Calculated properties

With DD-PBE0 on HSE06 geometries, we obtain for a platinum substitutional (Pt(Si)) in diamond cubic silicon [Fd-3m, #227] (charge +1, spin 1/2, about C3v symmetry, nucleus: Pt with 4 Si at 2.36 to 2.37 Å, part of the defect, 2.37 Å from the atom with the most spin) a net unpaired spin inside the atomic Voronoi polyhedron of 0.187 electrons.
Calculations on the phosphorus-carbon pair (P(Si)–C(i)) in 4H-silicon carbide (4H polytype, charge +1, spin 1, on the hexagonal site of Si, about Cs symmetry, nucleus: P with 4 C at 1.70 to 1.82 Å, part of the defect, 2.61 Å from the atom with the most spin) with r2SCAN on HSE06 geometries yield a net unpaired spin inside the atomic Voronoi polyhedron of 0.086 electrons.
Calculations on Mg on Si's site in β-Si3N4 [P63/m] (charge 0, spin 1, about Cs symmetry, nucleus: Si with 4 N at 1.72 to 1.73 Å, 4.12 Å from the atom with the most spin, mean of 3 alike) with DD-PBE0 on HSE06 geometries yield a net unpaired spin inside the atomic Voronoi polyhedron of 0.000 electrons.
With r2SCAN on HSE06 geometries, we obtain for carbon in an interstitial position (C(i)) in monoclinic hafnium oxide [P21/c, #14] (charge -1, spin 1/2, about C1 symmetry, nucleus: Hf with 7 O at 2.11 to 2.31 Å and 1 C at 2.17 Å, 2.17 Å from the atom with the most spin) (remark: this charge is never the stable one) a net unpaired spin inside the atomic Voronoi polyhedron of 0.021 electrons.